{"compound": "TaMo7", "space_group": "C2/m", "system": "at 16 GPa", "method": "r2SCAN", "computed band gap E_g [eV]": 0.00}
{"compound": "SnO", "space_group": "Cmce", "measured": "SnO (P4/nmm): band gap = 0.7 eV", "method": "HSEsol", "computed band gap E_g [eV]": 2.06}
{"compound": "InAlO3", "space_group": "R3m, no. 160", "method": "PBE", "remark": "doubtful", "harmonic average of the effective mass of holes over crystal directions [m_0]": 1.545}
{"compound": "Hf3Pt", "space_group": "P63/mmc, no. 194", "method": "PBEsol", "cell length a [Å]": 5.919, "lattice constant c [Å]": 5.048, "ρ_calc [g cm⁻³]": 15.84, "avg. NN distance r_NN [Å]": 2.892, "shortest bond length from Pt to its first coordination sphere [Å]": 2.960, "longest Pt bond length in the first coordination shell [Å]": 3.019}
{"compound": "GeBi2Te4", "system": "sheet, +0.8% uniaxial strain in its plane, at right angles to a shortest lattice vector", "method": "HSE06@PBE", "E_vac − E_VBM [eV]": 5.47}
{"compound": "BaSrZr2O6", "space_group": "Pmm2, no. 25", "method": "PBEsol", "formation enthalpy [eV/atom]": -3.35}
{"compound": "YTiFe4", "space_group": "F-43m, no. 216", "method": "PET-OMat-S (machine-learned potential)", "G_Hill [GPa]": 50.59, "E_Hill [GPa]": 128.7, "single-crystal elastic constant C11 [GPa]": 153.6, "single-crystal elastic constant C12 [GPa]": 64.55, "single-crystal elastic constant C44 [GPa]": 55.07, "isotropic Poisson ratio (VRH)": 0.272}
{"compound": "Al5PAs4", "space_group": "R3m, no. 160", "system": "biaxial ε_∥ = +2%, (0001) plane", "method": "PBE", "out-of-plane strain normal to (0001) [%]": -0.948}